crystal & space group & system & method & remark & result \\
\hline
IGZO & P2/m & complex formed by an In monovacancy and Sn substituting for In, Ga and Zn ordered in rows, charge -1, spin 1/2, on the In site with 6 O at a mean 2.19 Å and the In site with 6 O at a mean 2.19 Å, about C1 symmetry, nucleus: In with 6 O at 2.09 to 2.27 Å, 2.23 Å from the atom with the most spin & PBEsol on HSE06 geometries & the isotropic part lacks core polarization & Fermi contact hyperfine parameter a of ¹¹⁵In -84.0 MHz; axial hyperfine parameter b for indium-115 (with A∥ = a + 2b) -1.70 MHz \\
reaction cyclo[C(CH3)N(CH3)SiHN(CH3)]* → SiHN(C(CH3)(NCH3))(CH3)* on Ir(111) & - & - & optB88-vdW//rev-vdW-DF2 & not checked against measurements & Δ_rE for separately adsorbed species 0.06 eV \\
atomic O adsorbed on bare IrO2(110) & - & coverage 0.83 per nm² & vdW-DF2 & the thin slab distorts & shortest bond from adsorbate O to surface Ir 1.80 Å \\
alpha-quartz GeO2 & P3121 & interstitial H, charge 0, spin 1/2, about C1 symmetry, nucleus: Ge with 3 O at 1.78 to 1.82 Å, with the most spin & DD-PBE0 on HSE06 geometries & this charge is never the stable one & ∫(ρ↑ − ρ↓) dV over the atom's Voronoi cell 0.487 electrons \\
sublimation of 1/2 Re2(CO)10(s) to ReC5O5(g) & - & molecular solid crystallizing in C2/c, primitive cell containing 2 formula units & rev-vdW-DF2 & this method missed its lab check on differences between like compounds & ZPE correction to the sublimation energy -4.8 kJ mol⁻¹ \\
gas-phase reaction CH3C(O)CHCCH2 → CH2CCHCO + CH3 & - & - & r2SCAN-D4//PBE0-D3(BJ) & not checked against measurements & enthalpy of reaction at 298 K 333.7 kJ mol⁻¹ \\
α-quartz silica & P3_221 & complex formed by an O interstitial and a H interstitial, charge 0, spin 1/2, about C1 symmetry, nucleus: O with 1 H at 0.98 Å and 1 Si at 1.95 Å, part of the defect and with the most spin & HSE06 & - & Fermi contact hyperfine coupling a_iso of ¹⁷O -47.9 MHz; anisotropic part b of the ¹⁷O hyperfine interaction (A∥ = a_iso + 2b) -121 MHz; e²qQ/h for ¹⁷O 10.6 MHz; quadrupolar asymmetry parameter η_Q 0.70; ∫(ρ↑ − ρ↓) dV over the atom's Voronoi cell 0.688 electrons; spin-up minus spin-down s occupation in the atom's PAW sphere 0.011 electrons \\
gas-phase reaction W(NEt2)5 → W(NHEt)(NEt2)4 + C2H4 & - & - & ωB97M(2)//PBE0-D3(BJ) & not checked against measurements & enthalpy of reaction at 298 K 45.8 kJ mol⁻¹ \\